DFT results

| crystal | case | method | remark | ¹⁷O quadrupole coupling constant (C_Q) [MHz] |
|---|---|---|---|---|
| InGaZnO4 (amorphous, low density, 5.53 g/cm³) | O atom (bonded to 1 In and 2 Zn at 1.89 to 2.13 Å), defect-free, quenched sample 8 | r²SCAN with semicore states | such values missed their lab check; a learned potential made the glass; the sign means little, as η is near 1 | 4.77 |